Simulation summary

1. SrGeTeS6 (P-31c): PBE relative energy vs. P312 ordering 0.116 meV/atom
2. KPtS6I (P-31c): PBEsol relative energy vs. P312 ordering 0.111 meV/atom
3. V₆PN₂ (P3̄1m, no. 162), P3̄1m configuration, 33% heteroatomic pairs: MS2 (remark: doubtful: it includes the strain energy of another functional's geometry) relative energy vs. P312 ordering -15.41 meV/atom
4. Ta₆CN₂ (P3̄1m, no. 162), P3̄1m configuration, 33% heteroatomic pairs: AM05 (remark: doubtful: it includes the strain energy of another functional's geometry) relative energy vs. P312 ordering 6.989 meV/atom